Calculated properties

According to optB88-vdW, MgLaAgSn2 (space group I-4m2) has a formation energy per atom of -0.43 eV per atom.

According to r2SCAN+D3(BJ), Ta5Te2 (space group I4/mmm) has a formation energy per atom of -0.21 eV per atom.

According to r2SCAN, LiLuRhSb (space group F-43m) (on the lattice of LiScRhSb) has a compression modulus of 143 GPa.

At the r2SCAN level, SrPtNi4 (space group P-6m2) shows a density of electronic states g(E) within roughly 0.2 eV on either side of the Fermi level of 0.876 states/eV per atom, a degree of spin polarisation around EF of -68.01 % and a highest spin moment of any atom of 0.660 μB.

At the PBEsol level, filled skutterudite CaFe4Sb12 (AFM, alternating (110) planes) shows a volume of 21.9 Å3/atom.

According to RS-DDH, LiLa2AuO2S2 (space group P-4m2) has a calculated minimum direct band gap of 2.583 eV.

According to LDA, Ag3InP2O8 (space group C2/m) has an electron effective mass of 0.43 m0.

According to r2SCAN+D3(BJ), LiCuBi2O2S2 (space group P-4m2) has a formation energy per atom of -1.09 eV per atom.

According to MS-B86bl, As2S3 (space group P-1) has a calculated minimum direct band gap of 2.503 eV. Measurements on As2S3 (phase not stated) find a smallest direct gap of 2.9 eV (single crystal, optical absorption and reflectivity).

According to MACE-MPA-0 (machine-learned potential), In2ZnN (space group Cmcm) has a volume of 17.6 Å3/atom.

At the r2SCAN level, a freestanding sheet of PbFI (uniaxial ΔL/L0 = +2% along the in-plane direction orthogonal to a shortest lattice vector) shows a min. optical phonon freq. at Γ (imag. as negative) of 32.20 cm-1.

At the MACE-MPA-0 (machine-learned potential) level, Ca2Al3GaSe8 (space group Pm) (remark: without LO-TO splitting) shows a highest phonon wavenumber at q = 0 (without LO–TO splitting) of 398 cm-1.

At the HSE06 level, AgInTe2 (space group Amm2) shows a density of electronic states g(E) within roughly 0.4 eV on either side of the Fermi level of 0.104 states/eV per atom.

According to r2SCAN+rVV10, Pb2RuBiO6 (space group Fm-3m) (remark: doubtful: it includes the strain energy of another functional's geometry) has a formation energy per atom of -1.17 eV per atom.

According to r2SCAN, Co2AgAl4 (space group R-3m) (ferromagnetic) has a density of electronic states g(E) within roughly 0.4 eV on either side of the Fermi level of 0.454 states/eV per atom, a degree of spin polarisation around EF of -30.73 % and a highest spin moment of any atom of 0.974 μB.

According to PET-OMAD-S (machine-learned potential), ordered Cd0.2Hg0.8S (space group I-4) (remark: without LO-TO splitting) has a highest phonon wavenumber at q = 0 (without LO–TO splitting) of 281 cm-1.

At the r2SCAN level, Ba2OHI (space group P1) shows a volume of 29.5 Å3/atom.

According to MACE-MPA-0 (machine-learned potential), Ce2NiGe (space group P21/m) has a min. optical phonon freq. at Γ (imag. as negative) of 46.68 cm-1.

According to PET-OMAD-S (machine-learned potential), Zr5TaSi4 (space group P4/m) has a volume of 17.7 Å3/atom.

At the r2SCAN level, LaBiO3 (space group C2/m) shows a volume of 18.2 Å3/atom.

According to r2SCAN, Ba2TaNbO7 (space group Amm2) (using the Sr2TaNbO7 cell parameters) has a hole conductivity effective mass (directional harmonic mean) of 1.644 m0.

At the MACE-MPA-0 (machine-learned potential) level, RbInHf2O6 (space group P4/mmm) shows a formation energy per atom of -2.72 eV per atom.

At the HISS level, FePtNi14 (space group Amm2) shows a magnetic moment of 0.95 μ_B/atom.

At the optB88-vdW level, Sc4Sb2PS (space group P4/mmm) (using the Sc4Sb2PSe cell parameters) shows a density of electronic states g(E) within roughly 0.2 eV on either side of the Fermi level of 0.305 states/eV per atom.